When substitutional B on the Si site at the core of a vacancy-type Frank partial in Si (No. 227) (Burgers vector 1/3⟨111⟩, line along ⟨110⟩, fault plane (111), core structure: 5/7 ring, with every atom fourfold, one defect per 15.4 Å of line) is calculated with r2SCAN, the distance between B and its closest neighboring atom at the core, charge -1 is 1.99 Å, the net atomic charge of B at the dislocation core from Löwdin population analysis, charge state -1 is -0.85 e, the distance from the dislocation core center to the most stable site, q = -1 is 4.5 Å and the excess Voronoi volume, in the undecorated dislocation core, of the lowest-energy site for defect charge -1 is -9.1 %.